DFT results

## L12 CoPt3
DFT-HSE06 results
theoretical band gap: 0.00 eV